Calculated properties

When a regular Ga atom (as a self-trapping site) near the interface of amorphous Al2O3 on amorphous InGa3Zn2O8 (4.1 Å into the amorphous InGa3Zn2O8 from interface 1, at a site bonded to 4 O) is calculated with TASK (remark: one site in one model; shallow levels aren't counted), the stable charge state q for any E$_F$ in the a-InGa$_3$Zn$_2$O$_8$ gap is 0.00 e.